Computed values

Within rMS-RPBEl, FeRuPt4Ni4 in P4mm, No. 99 is found to have a magnetic moment per atom of 0.72 μ_B/atom.

BiInS3 in R3m, No. 160 was studied in PET-OMat-S+D3(BJ) (machine-learned potential), where its lowest Γ-point phonon frequency excluding acoustic modes (imaginary reported as negative) equals 45.65 cm^-1.

BeSnPSb in Cc was studied in hybrid DFT (HSE06), where its calculated E_g equals 0.65 eV.

MgMoMn2B4 in Pmmm, No. 47 was studied in DFT-PBEsol (remark: without LO-TO splitting), where its highest Γ-point phonon frequency equals 864 cm^-1.

Cd2Sn2Se3Te in Amm2, No. 38 was studied in DFT (LDA), where its D(E) averaged from about 0.2 eV below to about 0.2 eV above E_F equals 0.284 states/eV per atom.

La2Mn2CSi2 in C2/m, No. 12 was studied in PET-OMat-S (machine-learned potential), where its polycrystalline shear modulus in the Voigt-Reuss-Hill approximation equals 45.16 GPa, its Young's modulus (Voigt–Reuss–Hill average) equals 117.0 GPa, its VRH Poisson's ratio equals 0.295, its v_L (polycrystal) equals 5.111 km/s, its transverse wave speed c_T in a polycrystalline solid equals 2.756 km/s and its Debye temperature derived from elastic moduli equals 348.3 K.

Within hybrid DFT (HSE06), Pt2FeCo in Imm2, No. 44 is found to have a calculated E_g of 0.00 eV.

Within DFT-PBEsol, NbFe2Co8 in C2/m, No. 12 ([010]–[100] shear strain: +5.4%) is found to have a magnetic moment per atom of 1.28 μ_B/atom.